Calculated properties

spin-polarised G0W0@r²SCAN (with PBEsol+U's spin-orbit coupling added) predicts that MgMn2Rh2O8 (space group Imm2) (start: r²SCAN) has a QP gap Eg (G0W0/r2SCAN, with spin-orbit interaction) of 2.01 eV, a CBM exchange splitting Δex (G₀W₀/r²SCAN + SOC) of 0.00 eV and an onset of unoccupied d states measured from the conduction band bottom (G0W0+SOC, r2SCAN starting point) of 0.00 eV.